Calculations on the gas-phase reaction Si(nPr)Cl3 + H2O → Si(nPr)Cl2(OH) + HCl with ωB97M(2)//PBE0-D3(BJ) (remark: not checked against measurements; the barrier from the reactants' complex may be much higher) yield a single-step enthalpy barrier at 298 K from separated reactants of 79.2 kJ/mol.

With r2SCAN+rVV10//rev-vdW-DF2, we obtain for the vaporization of solid Ga2Br6 to Ga2Br6(g) (molecular solid, P21/c, 2 f.u. per primitive cell) (remark: the same calculation in rev-vdW-DF2 missed its lab check on differences between like compounds) a sublimation energy at 0 K without ZPE of 98.7 kJ/mol and an enthalpy of sublimation at 298 K of 93.7 kJ/mol.

Calculations on interstitial-type H defect near the interface of an orthorhombic Hf0.5Zr0.5O2(100) layer on non-crystalline SiO2 (4.0 Å into the orthorhombic Hf0.5Zr0.5O2 from interface 2, bonded to 1 O at charge +1, bonded to 2 Hf + 1 Zr at charge -1) with r2SCAN (remark: one site in one model; the H stays a proton, with its electrons on the stack's own atoms; the same calculation in HSE06 missed its lab check) yield a disproportionation energy U_eff for 2 D^q → D^(q+1) + D^(q−1), q = 0 of -1.99 eV.

Calculations on the reaction HCl* → Cl* + H* on Al-terminated θ-CuAl2(001) precovered with 9.6 Cl per nm² (1.46 nm² cell) with RPBE//rev-vdW-DF2 (remark: the surface itself rearranges; the layer has a lower arrangement that the search missed; may include a further rebuilding of the surface) yield an activation energy (E_a) relative to the adsorbed reactant state of 0.89 eV.

Calculations on the aqueous cleavage of the Sb-O bond of Sb(OH)2-OSb(OH)2 (a cluster model of the native oxide of a III-V compound of Sb) by HF with H3O⁺ (3 further explicit waters, etchant at 1 mol/L, its parts already together, an alternative to the lowest path found, associative path) with ωB97M-V/SMD//B3LYP-D4 (remark: this method missed its lab check; rough, as a constrained structure stands in for a saddle) yield an activation free energy at 25 °C (largest rise from the reactants or any earlier minimum) of 18.2 kJ/mol.

Calculations on the reaction Al(CH3CH(CH2)CH3)3Cl* + CoCl* → Al(CH3CH(CH2)CH3)2Cl* + Co(CH3CH(CH2)CH3)Cl* on Al/Co-terminated CoAl(110) with optB88-vdW//rev-vdW-DF2 (remark: the same calculation in rev-vdW-DF2 missed its lab check; the program warned about an electronic state; further bonds break past the saddle) yield an E_a relative to separately adsorbed reactants of 0.96 eV.

With r2SCAN ΔSCF, we obtain for an In atom (neighbours O at 2.16, 2.24, 2.24, 2.24, 2.26 and 2.40 Å; H at 1.86 Å; nearest metal In at 3.06 Å; 1.86 Å from the defect) at interstitial H (charge -1; as H on metal; nearest metals In at 1.9 Å, In at 1.9 Å, Zn at 2.7 Å, In at 3.2 Å and In at 3.3 Å) in amorphous indium gallium zinc oxide with an atomic ratio of In:Ga:Zn = 3:2:1 (remark: not checked against measurements; a learned potential made the glass; usually not the lowest form at this charge; without the cell's charged background, about 0.2 eV higher per unit of positive charge) an In 3d BE shift vs. mean In BE of the defect-free film of -0.30 eV.

Calculations on the antipolar o-phase of ZrO2 with space group P 2_1/b 2_1/c 2_1/a (Pbca) (polar-phase (001) in-plane lattice, ε_∥ = -3%, this phase in its lowest-energy epitaxial orientation) with r2SCAN+rVV10 (remark: not checked against measurements) yield a pseudocubic lattice parameter, shortest axis of 4.909 Å, a length of the middle pseudocubic axis of 5.113 Å and a longest pseudocubic lattice constant of 5.303 Å.